First-principles data

Formula; Symmetry; Case; Theory; Remark; Result
CaLaScO4; I4mm, tetragonal; -; DFT (PBE); doubtful; hole mass (harmonic mean over directions) 1.332 m_e
Ag2LiScCl6; Fm-3m, cubic; at 6 GPa; DFT (PBE); -; hole mass (harmonic mean over directions) 1.214 m_e
Y6AlN7; C2/m; -; DFT-LDA; doubtful: the gap is so narrow that the bands may be inverted; hole mass (harmonic mean over directions) 0.383 m_e
ZrCoSb; F-43m, cubic; on the lattice of ZrCoBi; WC; -; "hole mass (harmonic mean over directions) 1.299 m_e; largest spin moment on one atom 0.000 μB"
TiSiC2; P3m1, trigonal; -; DFT (PBE); -; hole mass (harmonic mean over directions) 0.397 m_e
natrite (Na2CO3); -; +2% biaxial strain in the (010) plane; GLLB-SC; doubtful; hole mass (harmonic mean over directions) 3.924 m_e
ordered SnS0.5Se1.5; C2, monoclinic; -; WC; -; hole mass (harmonic mean over directions) 0.400 m_e
Na3SbS3; R3c, rhombohedral; -; DFT (PBEsol); -; hole mass (harmonic mean over directions) 1.605 m_e
Al3BP4; Cm; -; DFT (PBE); -; hole mass (harmonic mean over directions) 0.396 m_e
ordered W0.5Mo0.5S1.25Se0.75; -; freestanding sheet, +2.4% uniaxial strain in its plane, at right angles to a shortest lattice vector; r2SCAN meta-GGA; -; "hole mass (harmonic mean over directions) 2.251 m_e; energy relative to the unstrained cell 6.513 meV/atom; uniaxial stress, positive in tension 2.905 N/m"
ordered Mg2Sn0.5Si0.5O4; P3m1, trigonal; +1.5% uniaxial strain along [0001]; revTPSS; -; "hole mass (harmonic mean over directions) 3.409 m_e; energy relative to the unstrained cell 1.953 meV/atom; uniaxial stress, positive in tension 3.979 GPa"
Zr3Se5S; -; freestanding sheet; DFT (PBEsol); -; hole mass (harmonic mean over directions) 0.186 m_e
TaVO5; P21/m, monoclinic; -3% uniaxial strain along [100]; DFT (PBEsol); -; "hole mass (harmonic mean over directions) 2.144 m_e; energy relative to the unstrained cell 14.88 meV/atom; uniaxial stress, positive in tension -13.40 GPa"
BaTiO3; Pm-3m, cubic; on the lattice of PbTiO3; WC; doubtful; hole mass (harmonic mean over directions) 1.123 m_e
Cs2NaI3; P-3m1, trigonal; -; DFT (PBE); -; "hole mass (harmonic mean over directions) 1.189 m_e; shear modulus (Hill average) 4.29 GPa; Young's modulus (Hill average) 11.30 GPa; elastic constant C11 13.45 GPa; elastic constant C12 7.88 GPa"
h-BN; P63/mmc, hexagonal; +3.6% shear strain between [1-100] and [11-20]; rev-vdW-DF2; doubtful; hole mass (harmonic mean over directions) 0.986 m_e
Cu2HgSiTe4; Ama2; -; r2SCAN meta-GGA; -; "hole mass (harmonic mean over directions) 0.140 m_e; energy relative to the I-42m order 30.29 meV/atom"
CdPbZr2S6; Pmm2, orthorhombic; -; r2SCAN meta-GGA; -; hole mass (harmonic mean over directions) 0.828 m_e
Bi2PbSnO6; Pmm2, orthorhombic; -; SCAN; doubtful; hole mass (harmonic mean over directions) 1.072 m_e
Na2SnTeO6; R-3, rhombohedral; -; DFT (PBEsol); doubtful; hole mass (harmonic mean over directions) 3.256 m_e
ordered In0.5Ga0.5P; P3m1, trigonal; -; DFT (PBEsol); -; hole mass (harmonic mean over directions) 0.191 m_e
hexagonal Na3Sb; -; -; PBE+D3; -; hole mass (harmonic mean over directions) 0.196 m_e
ZrPtS4; P2/m, monoclinic; -3% biaxial strain in the (100) plane, other dimensions held; PBE+D3(BJ); -; "hole mass (harmonic mean over directions) 0.475 m_e; energy relative to the unstrained cell 19.56 meV/atom; mean in-plane stress, positive in tension -5.351 GPa"
anti-CdCl2-type Cs2O; R-3m; at 6 GPa; DFT (PBE); -; hole mass (harmonic mean over directions) 1.171 m_e